Computed values

At the GGA-PBEsol level, BaAg$_{2}$InSe$_{4}$ (I$\bar{4}$2m, #121) shows a V/N of 26.3 Å3/atom.

According to GGA-PBEsol, Si$_{3}$CN$_{4}$ (Pm, #6) has a V/N of 10.6 Å3/atom.